crystal	method	interfacial separation [angstrom]
TiAl(101)–wurtzite-structured GaN(10−10) interface	r2SCAN+rVV10	2.05
Cu(001)–Zr-ended orthorhombic perovskite-structured CaZrO3(010) interface	r2SCAN+rVV10	1.88
Sn(100)–C(111) (diamond type) interface	r2SCAN+rVV10	2.81
CuPd(110)–B-type pentoxide-structured Nb2O5(111) interface	r2SCAN+rVV10	1.80